Computed values

Q: What does spin-polarized r2SCAN+rVV10 on geometries relaxed without spin give for a short-circuited SrRuO$_3$/BaTiO$_3$/SrRuO$_3$ (001) capacitor with a tetragonal P4mm film and RuO$_2$-terminated electrodes (17 cation planes thick, ending in BaO, cubic perovskite SrRuO3 strained to fit the film, abrupt single-domain model, with Sr in place of all the outermost cations at its top interface, polarized toward the top interface) (remark: the same calculation in HSE06 missed its lab check; sensitive to spin)?
A: The Schottky barrier for electrons Φ$_{Bn}$ (P away from the contact) is 0.95 eV, the electron barrier height for polarization directed toward the interface is 0.22 eV, the p-type Schottky barrier with polarisation pointing away from the interface is 1.26 eV and the hole barrier Φ$_h$ at the interface with positive bound polarization charge is 1.98 eV.

Q: What does RPBE on r2SCAN+rVV10 geometries give for a (001)-oriented ferroelectric PbTiO$_3$ film (P4mm) sandwiched between short-circuited rhodium-terminated RhAl(001) electrodes (17-cation-layer film, TiO$_2$ termination, CsCl-structured RhAl strained to the film lattice, abrupt monodomain model) (remark: the same calculation in HSE06 missed its lab check; the electrode is strained by up to 7.8%; carriers spilled into the film in r2SCAN+rVV10, so barriers and fields reflect a pinned band edge, not the interface)?
A: The Schottky barrier for electrons Φ$_{Bn}$ (P away from the contact) is 0.68 eV, the electron barrier height for polarization directed toward the interface is -0.31 eV, the p-type Schottky barrier with polarisation pointing away from the interface is 1.06 eV and the hole barrier Φ$_h$ at the interface with positive bound polarization charge is 2.04 eV.

Q: What does LDA on r2SCAN+rVV10 geometries give for a shorted FeCAP made of (001)-oriented Pca21 Hf$_{0.5}$Zr$_{0.5}$O$_2$ and W(110) electrodes (t = 8 cation layers, ordered alloy, bcc W strained to film, monodomain, abrupt interfaces, P = 0 for cubic fluorite, +1/2 O per outermost cation at top interface, P up (toward top)) (remark: the same calculation in HSE06 missed its lab check)?
A: The Schottky barrier for electrons Φ$_{Bn}$ (P away from the contact) is 1.24 eV, the electron barrier height for polarization directed toward the interface is 1.13 eV, the p-type Schottky barrier with polarisation pointing away from the interface is 2.75 eV and the hole barrier Φ$_h$ at the interface with positive bound polarization charge is 2.87 eV.

Task: estimate the PBEsol with a finer k-mesh on r2SCAN+rVV10 geometries result for a (001)-oriented ferroelectric BaTiO$_3$ film (P4mm) sandwiched between short-circuited cobalt-terminated CoAl(001) electrodes (16 cation planes thick, ending in TiO2 below and BaO above, CsCl-type CoAl strained to fit the film, abrupt single-domain model, polarized away from the top interface) (remark: the same calculation in HSE06 missed its lab check; sensitive to spin; carriers spilled into the film in r2SCAN+rVV10, so barriers and fields reflect a pinned band edge, not the interface).
Answer: Schottky barrier for electrons Φ$_{Bn}$ (P away from the contact) 0.40 eV, electron barrier height for polarization directed toward the interface -0.12 eV, p-type Schottky barrier with polarisation pointing away from the interface 1.41 eV and hole barrier Φ$_h$ at the interface with positive bound polarization charge 1.93 eV

Task: estimate the HSE06 band edges on the r2SCAN+rVV10 line-up result for a shorted capacitor of polar (Pca21) Hf0.5Zr0.5O2 (111) between Ru(0001) electrodes (10 cation planes thick, ordered alloy, hcp Ru strained to fit the film, abrupt single-domain model, polarization counted from cubic fluorite) (remark: this method missed its lab check).
Answer: Schottky barrier for electrons Φ$_{Bn}$ (P away from the contact) 2.25 eV, electron barrier height for polarization directed toward the interface 2.48 eV, p-type Schottky barrier with polarisation pointing away from the interface 3.50 eV and hole barrier Φ$_h$ at the interface with positive bound polarization charge 3.26 eV

Q: What does PBEsol with a finer k-mesh on r2SCAN+rVV10 geometries give for a wurtzite-structured AlN(0001) thin film with rhenium (0001) top and bottom electrodes shorted together (8 cation planes thick, hcp Re strained to fit the film, abrupt single-domain model) (remark: the same calculation in HSE06 missed its lab check)?
A: The Schottky barrier for electrons Φ$_{Bn}$ (P away from the contact) is 2.10 eV, the electron barrier height for polarization directed toward the interface is 2.40 eV, the p-type Schottky barrier with polarisation pointing away from the interface is 2.13 eV and the hole barrier Φ$_h$ at the interface with positive bound polarization charge is 1.83 eV.

Task: estimate the RPBE on r2SCAN+rVV10 geometries result for a shorted capacitor of wurtzite AlN (0001) between N-ended TiN(111) electrodes (8 cation planes thick, rock-salt TiN strained to fit the film, abrupt single-domain model) (remark: the same calculation in HSE06 missed its lab check; an electrode reconstructed; sensitive to the k-mesh).
Answer: Schottky barrier for electrons Φ$_{Bn}$ (P away from the contact) 2.40 eV, electron barrier height for polarization directed toward the interface 2.78 eV, p-type Schottky barrier with polarisation pointing away from the interface 1.95 eV and hole barrier Φ$_h$ at the interface with positive bound polarization charge 1.57 eV

Task: estimate the TASK on r2SCAN+rVV10 geometries result for a shorted capacitor of tetragonal (P4mm) BaTiO3 (001) between Pt(001) electrodes (17 cation planes thick, ending in BaO, fcc Pt strained to fit the film, abrupt single-domain model) (remark: the same calculation in HSE06 missed its lab check).
Answer: Schottky barrier for electrons Φ$_{Bn}$ (P away from the contact) 0.76 eV, electron barrier height for polarization directed toward the interface 1.27 eV, p-type Schottky barrier with polarisation pointing away from the interface 1.87 eV and hole barrier Φ$_h$ at the interface with positive bound polarization charge 1.36 eV

Q: What does PBEsol on r2SCAN+rVV10 geometries give for a shorted MIM capacitor with a wurtzite Al$_{0.67}$Sc$_{0.33}$N(0001) dielectric and Mo(110) electrodes (8 cation monolayers, alloy ordered with zigzag chains of the minor cation, misfit taken up by straining the bcc Mo, atomically abrupt interfaces, no domain walls) (remark: the same calculation in HSE06 missed its lab check)?
A: The Schottky barrier for electrons Φ$_{Bn}$ (P away from the contact) is 0.82 eV, the electron barrier height for polarization directed toward the interface is 1.17 eV, the p-type Schottky barrier with polarisation pointing away from the interface is 2.03 eV and the hole barrier Φ$_h$ at the interface with positive bound polarization charge is 1.69 eV.

Q: What does spin-polarized r2SCAN+rVV10 on geometries relaxed without spin give for a TiN(001)/P4mm-KNbO$_3$(001)/TiN(001) capacitor under short-circuit boundary conditions (17 cation planes thick, ending in KO, rock-salt TiN strained to fit the film, abrupt single-domain model, polarity named as it started) (remark: the same calculation in HSE06 missed its lab check; the electrode is strained by up to 6.0%; the film lost most of its polarization as it relaxed; carriers spilled into the film in r2SCAN+rVV10, so barriers and fields reflect a pinned band edge, not the interface; rough, as the potential in the film isn't linear)?
A: The Schottky barrier for electrons Φ$_{Bn}$ (P away from the contact) is -0.49 eV, the electron barrier height for polarization directed toward the interface is -0.46 eV, the p-type Schottky barrier with polarisation pointing away from the interface is 2.43 eV and the hole barrier Φ$_h$ at the interface with positive bound polarization charge is 2.41 eV.

Q: What does RPBE on r2SCAN+rVV10 geometries give for a shorted capacitor of polar (Pca21) Hf0.5Zr0.5O2 (111) between Rh(111) electrodes (6 cation planes thick, ordered alloy, fcc Rh strained to fit the film, abrupt single-domain model, polarization counted from cubic fluorite) (remark: the same calculation in HSE06 missed its lab check)?
A: The Schottky barrier for electrons Φ$_{Bn}$ (P away from the contact) is 1.85 eV, the electron barrier height for polarization directed toward the interface is 1.94 eV, the p-type Schottky barrier with polarisation pointing away from the interface is 2.28 eV and the hole barrier Φ$_h$ at the interface with positive bound polarization charge is 2.19 eV.

Q: What does PBEsol with a finer k-mesh on r2SCAN+rVV10 geometries give for a shorted capacitor of tetragonal (P4mm) BaTiO3 (001) between SrO-ended SrMoO3(001) electrodes (17 cation planes thick, ending in TiO2, cubic perovskite SrMoO3 strained to fit the film, abrupt single-domain model) (remark: the same calculation in HSE06 missed its lab check; carriers spilled into the film in r2SCAN+rVV10, so barriers and fields reflect a pinned band edge, not the interface)?
A: The Schottky barrier for electrons Φ$_{Bn}$ (P away from the contact) is 0.15 eV, the electron barrier height for polarization directed toward the interface is -0.26 eV, the p-type Schottky barrier with polarisation pointing away from the interface is 1.66 eV and the hole barrier Φ$_h$ at the interface with positive bound polarization charge is 2.07 eV.

Task: estimate the LDA on r2SCAN+rVV10 geometries result for a shorted FeCAP made of (001)-oriented Pca21 Hf$_{0.5}$Zr$_{0.5}$O$_2$ and Mo(110) electrodes (8-cation-layer ordered-alloy film, bcc-Mo electrodes strained to the film lattice, monodomain, sharp interfaces, P relative to cubic fluorite, topmost cation layer fully substituted with Y, 1/2 O vacancies at the top interface per cation in that layer, P pointing away from the top electrode) (remark: the same calculation in HSE06 missed its lab check).
Answer: Schottky barrier for electrons Φ$_{Bn}$ (P away from the contact) 2.62 eV, electron barrier height for polarization directed toward the interface 1.06 eV, p-type Schottky barrier with polarisation pointing away from the interface 1.34 eV and hole barrier Φ$_h$ at the interface with positive bound polarization charge 2.90 eV

Q: What does HSE06 band edges on the r2SCAN+rVV10 line-up give for a shorted capacitor of tetragonal (P4mm) BaTiO3 (001) between TiN(001) electrodes (16 cation planes thick, ending in TiO2 below and BaO above, rock-salt TiN strained to fit the film, abrupt single-domain model, polarized away from the top interface) (remark: this method missed its lab check; the electrode is strained by up to 6.1%; carriers spilled into the film in r2SCAN+rVV10, so barriers and fields reflect a pinned band edge, not the interface; rough, as the potential in the film isn't linear)?
A: The Schottky barrier for electrons Φ$_{Bn}$ (P away from the contact) is -0.10 eV, the electron barrier height for polarization directed toward the interface is 0.32 eV, the p-type Schottky barrier with polarisation pointing away from the interface is 3.44 eV and the hole barrier Φ$_h$ at the interface with positive bound polarization charge is 3.01 eV.

Q: What does PBEsol with a finer k-mesh on r2SCAN+rVV10 geometries give for a short-circuited metal-ferroelectric-metal stack of orthorhombic Pca2_1 ZrO$_2$(001) with SrO-terminated SrVO$_3$(001) on both sides (8 cation planes thick, cubic perovskite SrVO3 strained to fit the film, abrupt single-domain model, polarization counted from cubic fluorite) (remark: the same calculation in HSE06 missed its lab check; the electrode is strained by up to 6.3%; sensitive to spin)?
A: The Schottky barrier for electrons Φ$_{Bn}$ (P away from the contact) is 1.35 eV, the electron barrier height for polarization directed toward the interface is 1.58 eV, the p-type Schottky barrier with polarisation pointing away from the interface is 2.49 eV and the hole barrier Φ$_h$ at the interface with positive bound polarization charge is 2.26 eV.

Task: estimate the TASK on r2SCAN+rVV10 geometries result for a shorted MIM capacitor with a wurtzite Al$_{0.67}$Sc$_{0.33}$N(0001) dielectric and Pt(001) electrodes (8-cation-layer monodomain film, zigzag-chain ordering of the minority cation, abrupt interfaces, face-centered cubic platinum strained to match) (remark: the same calculation in HSE06 missed its lab check; the electrode is strained by up to 5.8%).
Answer: Schottky barrier for electrons Φ$_{Bn}$ (P away from the contact) 2.31 eV, electron barrier height for polarization directed toward the interface 2.52 eV, p-type Schottky barrier with polarisation pointing away from the interface 1.53 eV and hole barrier Φ$_h$ at the interface with positive bound polarization charge 1.32 eV

Q: What does LDA on r2SCAN+rVV10 geometries give for a shorted MIM capacitor with a wurtzite ZnO(0001) dielectric and Pd(111) electrodes (monodomain ferroelectric 8 cation layers thick, fcc Pd constrained to its in-plane lattice, abrupt interfaces) (remark: the same calculation in HSE06 missed its lab check; sensitive to spin; a band edge is near the Fermi level in r2SCAN+rVV10, so carriers may spill into the film)?
A: The Schottky barrier for electrons Φ$_{Bn}$ (P away from the contact) is -0.14 eV, the electron barrier height for polarization directed toward the interface is 0.02 eV, the p-type Schottky barrier with polarisation pointing away from the interface is 0.89 eV and the hole barrier Φ$_h$ at the interface with positive bound polarization charge is 0.73 eV.

Q: What does LDA on r2SCAN+rVV10 geometries give for a shorted MIM capacitor with a wurtzite Al$_{0.75}$Sc$_{0.25}$N(0001) dielectric and W(110) electrodes (8 cation monolayers, alloy ordered with zigzag chains of the minor cation, misfit taken up by straining the bcc W, atomically abrupt interfaces, no domain walls) (remark: the same calculation in HSE06 missed its lab check; the electrode is strained by up to 6.7%)?
A: The Schottky barrier for electrons Φ$_{Bn}$ (P away from the contact) is 1.09 eV, the electron barrier height for polarization directed toward the interface is 1.90 eV, the p-type Schottky barrier with polarisation pointing away from the interface is 2.54 eV and the hole barrier Φ$_h$ at the interface with positive bound polarization charge is 1.73 eV.

Task: estimate the HSE06 band edges on the r2SCAN+rVV10 line-up result for a shorted capacitor of wurtzite AlN (0001) between B-ended TiB2(0001) electrodes (8 cation planes thick, AlB2-type TiB2 strained to fit the film, abrupt single-domain model) (remark: this method missed its lab check).
Answer: Schottky barrier for electrons Φ$_{Bn}$ (P away from the contact) 2.14 eV, electron barrier height for polarization directed toward the interface 3.36 eV, p-type Schottky barrier with polarisation pointing away from the interface 3.56 eV and hole barrier Φ$_h$ at the interface with positive bound polarization charge 2.34 eV

Task: estimate the r2SCAN+rVV10 result for a shorted capacitor of wurtzite Al0.67Sc0.33N (0001) on Ti-ended TiN(111) and under Al(111) (8 cation planes thick, ordered alloy with zigzag chains of the rarer cation, rock-salt TiN and fcc Al strained to fit the film, abrupt single-domain model, polarized away from the top interface) (remark: the same calculation in HSE06 missed its lab check; the bottom electrode is strained by up to 5.6%; an electrode reconstructed).
Answer: Schottky barrier for electrons Φ$_{Bn}$ (P away from the contact) 1.14 eV, electron barrier height for polarization directed toward the interface 1.83 eV, p-type Schottky barrier with polarisation pointing away from the interface 2.31 eV and hole barrier Φ$_h$ at the interface with positive bound polarization charge 1.62 eV

Task: estimate the TASK on r2SCAN+rVV10 geometries result for a tetragonal PbTiO$_3$(001) thin film (space group P4mm) with platinum (001) top and bottom electrodes shorted together (17 cation planes thick, ending in PbO, fcc Pt strained to fit the film, abrupt single-domain model, with Ca in place of all the outermost cations at its top interface, polarized away from the top interface) (remark: the same calculation in HSE06 missed its lab check).
Answer: Schottky barrier for electrons Φ$_{Bn}$ (P away from the contact) 1.91 eV, electron barrier height for polarization directed toward the interface 1.23 eV, p-type Schottky barrier with polarisation pointing away from the interface 0.61 eV and hole barrier Φ$_h$ at the interface with positive bound polarization charge 1.29 eV

Task: estimate the PBEsol on r2SCAN+rVV10 geometries result for a short-circuited capacitor of tetragonal P42/nmc HfO$_2$(100) with Si-terminated CoSi$_2$(001) electrodes (8 cation planes thick, clamped to the polar phase's lattice, pseudocubic indices, fourfold axis in the plane along the polar phase's long axis, fluorite-type CoSi2 strained to fit the film, abrupt single-domain model) (remark: the same calculation in HSE06 missed its lab check; the electrode is strained by up to 5.6%; the film's middle turned polar).
Answer: n-type Schottky barrier height Φ$_{Bn}$ (mean of the two interfaces) 1.68 eV and (Φ$_p$,top + Φ$_p$,bottom)/2 2.66 eV

Task: estimate the PBEsol on r2SCAN+rVV10 geometries result for wurtzite Al$_{0.75}$Sc$_{0.25}$N(0001) sandwiched between short-circuited Ti-terminated TiB$_2$(0001) electrodes (thickness 8 cation layers, zigzag-chain ordering of the minority cation, TiB$_2$ in the AlB$_2$ structure strained to the film's in-plane lattice, single domain, abrupt interfaces) (remark: the same calculation in HSE06 missed its lab check; the electrode is strained by up to 6.8%).
Answer: Schottky barrier for electrons Φ$_{Bn}$ (P away from the contact) 1.00 eV, electron barrier height for polarization directed toward the interface 1.38 eV, p-type Schottky barrier with polarisation pointing away from the interface 2.65 eV and hole barrier Φ$_h$ at the interface with positive bound polarization charge 2.27 eV

Q: What does PBEsol with a finer k-mesh on r2SCAN+rVV10 geometries give for an MFM capacitor at 0 V (ferroelectric: Pca21 Hf$_{0.5}$Zr$_{0.5}$O$_2$ (111), both electrodes: Pd (111)) (ferroelectric: ordered alloy, 6 cation layers, single domain, electrodes: FCC Pd strained to the ferroelectric, interfaces: abrupt, polarization reference: cubic fluorite) (remark: the same calculation in HSE06 missed its lab check)?
A: The Schottky barrier for electrons Φ$_{Bn}$ (P away from the contact) is 2.08 eV, the electron barrier height for polarization directed toward the interface is 1.93 eV, the p-type Schottky barrier with polarisation pointing away from the interface is 1.94 eV and the hole barrier Φ$_h$ at the interface with positive bound polarization charge is 2.09 eV.

Q: What does RPBE on r2SCAN+rVV10 geometries give for a shorted capacitor of polar (Pca21) HfO2 (001) between Ti(0001) electrodes (8 cation planes thick, hcp Ti strained to fit the film, abrupt single-domain model, polarization counted from cubic fluorite) (remark: the same calculation in HSE06 missed its lab check)?
A: The Schottky barrier for electrons Φ$_{Bn}$ (P away from the contact) is 1.04 eV, the electron barrier height for polarization directed toward the interface is 0.77 eV, the p-type Schottky barrier with polarisation pointing away from the interface is 3.51 eV and the hole barrier Φ$_h$ at the interface with positive bound polarization charge is 3.78 eV.

Q: What does RPBE on r2SCAN+rVV10 geometries give for a shorted capacitor of polar (Pca21) Hf0.5Zr0.5O2 (001) between C-ended TaC(111) electrodes (8 cation planes thick, ordered alloy, rock-salt TaC strained to fit the film, single domain, polarization counted from cubic fluorite) (remark: the same calculation in HSE06 missed its lab check; an electrode reconstructed; an interface reacted)?
A: The Schottky barrier for electrons Φ$_{Bn}$ (P away from the contact) is 1.97 eV, the electron barrier height for polarization directed toward the interface is 2.16 eV, the p-type Schottky barrier with polarisation pointing away from the interface is 2.24 eV and the hole barrier Φ$_h$ at the interface with positive bound polarization charge is 2.05 eV.

Q: What does spin-polarized r2SCAN+rVV10 on geometries relaxed without spin give for a tetragonal PbTiO$_3$(001) thin film (space group P4mm) with palladium (001) top and bottom electrodes shorted together (16 cation planes thick, ending in TiO2 below and PbO above, fcc Pd strained to fit the film, abrupt single-domain model, polarized away from the top interface) (remark: the same calculation in HSE06 missed its lab check; carriers spilled into the film in r2SCAN+rVV10, so barriers and fields reflect a pinned band edge, not the interface)?
A: The Schottky barrier for electrons Φ$_{Bn}$ (P away from the contact) is 1.40 eV, the electron barrier height for polarization directed toward the interface is -0.04 eV, the p-type Schottky barrier with polarisation pointing away from the interface is 0.54 eV and the hole barrier Φ$_h$ at the interface with positive bound polarization charge is 1.98 eV.

Q: What does LDA on r2SCAN+rVV10 geometries give for a shorted capacitor of monoclinic (P21/c) HfO2 (001) between Mo(110) electrodes (8 cation planes thick, clamped to the polar phase's lattice, twofold axis a along the polar phase's long axis, bcc Mo strained to fit the film, abrupt single-domain model) (remark: the same calculation in HSE06 missed its lab check)?
A: The n-type Schottky barrier height Φ$_{Bn}$ (mean of the two interfaces) is 1.00 eV and the (Φ$_p$,top + Φ$_p$,bottom)/2 is 2.96 eV.

Q: What does HSE06 band edges on the r2SCAN+rVV10 line-up give for a shorted capacitor of wurtzite GaN (0001) between C-ended TaC(111) electrodes (8 cation planes thick, rock-salt TaC strained to fit the film, single domain) (remark: this method missed its lab check; an interface reacted; in GaN, electron barriers came out too high and hole barriers too low)?
A: The Schottky barrier for electrons Φ$_{Bn}$ (P away from the contact) is 1.06 eV, the electron barrier height for polarization directed toward the interface is 1.95 eV, the p-type Schottky barrier with polarisation pointing away from the interface is 2.19 eV and the hole barrier Φ$_h$ at the interface with positive bound polarization charge is 1.29 eV.

Task: estimate the HSE06 band edges on the r2SCAN+rVV10 line-up result for a shorted MIM capacitor with a wurtzite Al$_{0.86}$Sc$_{0.14}$N(0001) dielectric and Cu(111) electrodes (8-cation-layer monodomain film, zigzag-chain ordering of the minority cation, abrupt interfaces, face-centered cubic copper strained to match) (remark: this method missed its lab check).
Answer: Schottky barrier for electrons Φ$_{Bn}$ (P away from the contact) 2.36 eV, electron barrier height for polarization directed toward the interface 2.27 eV, p-type Schottky barrier with polarisation pointing away from the interface 2.43 eV and hole barrier Φ$_h$ at the interface with positive bound polarization charge 2.52 eV

Q: What does RPBE on r2SCAN+rVV10 geometries give for a shorted capacitor of tetragonal (P4mm) PbTiO3 (001) between Rh(001) electrodes (17 cation planes thick, ending in TiO2, fcc Rh strained to fit the film, abrupt single-domain model) (remark: the same calculation in HSE06 missed its lab check; carriers spilled into the film in r2SCAN+rVV10, so barriers and fields reflect a pinned band edge, not the interface)?
A: The Schottky barrier for electrons Φ$_{Bn}$ (P away from the contact) is 0.54 eV, the electron barrier height for polarization directed toward the interface is -0.34 eV, the p-type Schottky barrier with polarisation pointing away from the interface is 1.19 eV and the hole barrier Φ$_h$ at the interface with positive bound polarization charge is 2.07 eV.

Q: What does LDA on r2SCAN+rVV10 geometries give for an MFM capacitor at 0 V (ferroelectric: Pca21 ZrO$_2$ (111), both electrodes: Mo (111)) (t = 6 cation planes, Mo (bcc) strained to film, abrupt, single-domain, P relative to Fm-3m fluorite) (remark: the same calculation in HSE06 missed its lab check; the electrode is strained by up to 6.8%)?
A: The Schottky barrier for electrons Φ$_{Bn}$ (P away from the contact) is 0.59 eV, the electron barrier height for polarization directed toward the interface is 0.86 eV, the p-type Schottky barrier with polarisation pointing away from the interface is 3.21 eV and the hole barrier Φ$_h$ at the interface with positive bound polarization charge is 2.94 eV.